We ran B2GP-PLYP-D3(BJ)//ωB97X-D3(BJ) on the Br⁻ + AsF⁺ ion-pair channel of gas-phase AsFBr under electron impact (remark: not checked against measurements) and found that its thermochemical threshold energy at 0 K is 8.75 eV.
When the gas-phase ion-pair formation e⁻ + TaCl5(PMe3) → TaCl5⁻ + PMe3⁺ + e⁻ is calculated with PBE0-D3(BJ)//ωB97X-D3(BJ) (remark: not checked against measurements), the thermochemical threshold energy at 0 K is 6.57 eV.
When the gas-phase dissociative electron attachment e⁻ + GeH3(NEtMe) → GeH2(NEtMe) + H⁻ is calculated with ωB97M-V//ωB97X-D3(BJ) (remark: not checked against measurements), the thermochemical threshold energy at 0 K is 2.57 eV.
When the gas-phase dissociative ionization e⁻ + ZrCp2Cl2 → ZrCpCl2 + Cp⁺ + 2 e⁻ is calculated with ωB97M-V//ωB97X-D3(BJ) (remark: not checked against measurements), the thermochemical threshold energy at 0 K is 12.07 eV.
We ran r²SCAN-D4//ωB97X-D3(BJ) on the gas-phase dissociative ionization e⁻ + MoO2Cl2(NMe3) → MoO2Cl2⁺ + NMe3 + 2 e⁻ (remark: not checked against measurements) and found that its thermochemical threshold energy at 0 K is 12.23 eV.
We ran r²SCAN-D4//ωB97X-D3(BJ) on the process YI(g) + e⁻ → Y⁺(g) + I(g) + 2e⁻ (remark: not checked against measurements; includes a large, rough spin-orbit shift; a ground state's spin is unsure) and found that its thermochemical threshold energy at 0 K is 9.57 eV.
We ran B2GP-PLYP-D3(BJ)//ωB97X-D3(BJ) on the gas-phase dissociative ionization e⁻ + CHClBrI → CHClI⁺ + Br + 2 e⁻ (remark: this method's mean absolute error is over its lab check's limit) and found that its thermochemical threshold energy at 0 K is 10.40 eV.
When the gas-phase ion-pair formation e⁻ + SiMe(NEt2) → Si(NEt2)⁺ + CH3⁻ + e⁻ is calculated with B2GP-PLYP-D3(BJ)//ωB97X-D3(BJ) (remark: not checked against measurements), the thermochemical threshold energy at 0 K is 9.08 eV.
When dissociative electron ionisation of isolated Ge(SiCl3)Cl3 (products: GeCl3, SiCl3⁺, 2 e⁻) is calculated with B2GP-PLYP-D3(BJ)//ωB97X-D3(BJ) (remark: not checked against measurements), the thermochemical threshold energy at 0 K is 10.82 eV.
When the gas-phase dissociative ionization e⁻ + CdCl2 → CdCl + Cl⁺ + 2 e⁻ is calculated with r²SCAN-D4//ωB97X-D3(BJ) (remark: not checked against measurements), the thermochemical threshold energy at 0 K is 16.88 eV.
We ran ωB97M-V//ωB97X-D3(BJ) on the gas-phase dissociative ionization e⁻ + Co(NMe2)2 → Co(NMe2)⁺ + NMe2 + 2 e⁻ (remark: not checked against measurements) and found that its thermochemical threshold energy at 0 K is 9.59 eV.
When the gas-phase DEA reaction SiOCl2 + e⁻ → SiOCl + Cl⁻ is calculated with PBE0-D3(BJ)//ωB97X-D3(BJ) (remark: not checked against measurements), the thermochemical threshold energy at 0 K is 0.73 eV.